Calculated properties

GGA-PBEsol run on Fe3CoB2 [Fmm2, orthorhombic] finished: density of states within about 0.4 eV of the Fermi level = 0.832 states/eV per atom, spin polarisation near the Fermi level = -12.37 %, largest spin moment on one atom = 1.818 μB, energy of mixing from Fe2B and Co2B in the I4/mcm structure = -9.218 meV/atom
r²SCAN+D3(BJ)-ATM run on Ta2Sn3Se10 [P-3m1] finished: density of states within about 0.4 eV of the Fermi level = 0.278 states/eV per atom